First-principles data

With rev-vdW-DF2, we obtain for an isolated sheet of BiSbSeTe2 (space group #10) (thickness of 2 layers) an electron affinity (EA) of 4.75 eV. With r2SCAN, we obtain for a (001)-oriented surface of PtCu4 (space group #71) (13.2 Å thick layer) (remark: doubtful: it includes the strain energy of another functional's geometry) a surface energy σ of 1.90 J/m2. Calculations on LiSi2N3 (space group #36) with optB88-vdW yield a V/N of 10.0 A^3/atom. With r²SCAN+D3(BJ), we obtain for Ga4SeS3 (space group Cm) a V/N of 22.3 A^3/atom. Calculations on B3 beryllium selenide with PET-OMAD-S (machine-learned potential) yield a V/N of 16.9 A^3/atom. Calculations on PtPdSi2 (space group Pmn21) with PET-MAD-S 1.6 (machine-learned potential) yield a V/N of 14.9 A^3/atom. With PBEsol, we obtain for a (100)-oriented surface of B11 TiCu (4.6 Å thick layer) a total density of states (TDOS) at E_F of 0.916 states/eV per atom. Calculations on an isolated sheet of ordered NbTe1.5S0.5 with PBEsol yield an E_vac − E_F of 5.13 eV.